First-principles data

gas-phase abstraction Co(acac)2 + H → Co(CH3C(O)CHC(CH2)O)(acac) + H2, acac: acetylacetonate by ωB97X-D3(BJ) → Hirshfeld charge q(Co) in the first product 0.42 e, length of the hydrogen–hydrogen bond formed in the second reaction product 0.76 Å, Mayer BO (new H-H bond, product 2) 1.00
abstraction CoCl$_{2}$(g) + SiH$_{3}$(g) → CoCl(g) + SiH$_{3}$Cl(g) by ωB97X-D3(BJ) → Hirshfeld charge q(Co) in the first product 0.31 e, length of the newly formed Si–Cl bond in the second product 2.05 Å, MBO of the newly formed Si–Cl bond in product 2 1.13, Hirshfeld charge on Si in the second product 0.34 e